Computed values

Calculations on rutile-type silicon dioxide with PBEsol yield a mean electronic relative permittivity of 3.511. As measured, SiO2 (amorphous) has an electronic permittivity of 2.25.
With r2SCAN, we obtain for VCoSi in F4̄3m, no. 216 (+3% (001) biaxial strain) (remark: doubtful) a mean electronic relative permittivity of 25.44 and a long-wavelength refractive index (mean over directions) of 5.044.
Calculations on Ga2AlPAs2 in Imm2 (+0.5% biaxial strain in the (001) plane) with PBE (remark: doubtful) yield a mean electronic relative permittivity of 11.57 and a long-wavelength refractive index (mean over directions) of 3.402.
With PBE+D3(BJ), we obtain for AlN (aluminum nitride) a mean electronic relative permittivity of 4.522. Measurements on AlN (P63mc) find an electronic permittivity of 4.6.
Calculations on Zr₂As₃PS₁₂ in Pm, no. 6 (shear strain of +0.75% between the [001] and [010] directions) with PBE (remark: doubtful) yield a mean electronic relative permittivity of 7.032 and a long-wavelength refractive index (mean over directions) of 2.652.
With r2SCAN, we obtain for NaCl-type strontium telluride (-3.6% (111) biaxial strain) a mean electronic relative permittivity of 5.622, a long-wavelength refractive index (mean over directions) of 2.371 and a birefringence (extraordinary less ordinary index) of 0.023. Measurements on unstrained SrTe (Fm-3m) find a refractive index of 2.41 (at 589 nm).
With PBE, we obtain for GaN (gallium(III) nitride) (-0.5% (0001) biaxial strain) a mean electronic relative permittivity of 5.733 and a long-wavelength refractive index (mean over directions) of 2.394. Experimentally, unstrained GaN (P63mc) has an electronic permittivity of 5.35. Experimentally, unstrained GaN (wurtzite, P63mc) has a refractive index of 2.33 (visible range).
Calculations on Al₄As₃Sb in Cm, no. 8 with PBEsol (remark: doubtful) yield a mean electronic relative permittivity of 10.29 and a long-wavelength refractive index (mean over directions) of 3.207.
Calculations on rock-salt lead(II) telluride with LDA (remark: doubtful) yield a mean electronic relative permittivity of 28.55 and a long-wavelength refractive index (mean over directions) of 5.343. In experiments on PbTe (Fm-3m), the electronic permittivity is 32 (rock salt, 298 K) and the refractive index is 5.76 (at 8266 nm).
With PBEsol, we obtain for GeSnO₄ in Cmmm, no. 65 (remark: doubtful) a mean electronic relative permittivity of 4.647.
With PBEsol, we obtain for B₃AsSb₂ in I4̄m2, no. 119 (remark: doubtful) a mean electronic relative permittivity of 11.13 and a long-wavelength refractive index (mean over directions) of 3.336.
With r2SCAN, we obtain for CsH₂PO₄ (CDP) in P2₁/m, no. 11 (uniaxial [001] strain of -4.5%) a mean electronic relative permittivity of 2.360 and a long-wavelength refractive index (mean over directions) of 1.536. Experimentally, unstrained CsH2PO4 (P21/m) has a refractive index of 1.524 (at 589 nm, greatest principal value, optical microscopy).